NaTCM (NaC₄N₃) [P-1, no. 2], B incorporated on the C sublattice (B_C) (site 2 of 4), 3.12% B doping | HSE06 | calculated largest energy gap near the Fermi level: 3.724 eV | calculated energy gap between occupied and unoccupied states: 1.199 eV | net spin magnetic moment per cell: 1 μB | maximum spin magnetic moment on a single atom: 0.351 μB
2H-copper(I) aluminate [P6₃/mmc, no. 194], Te incorporated on the Cu sublattice (Te_Cu), 1/8 substitution | WC | calculated largest energy gap near the Fermi level: 1.118 eV | calculated energy gap between occupied and unoccupied states: 0.000 eV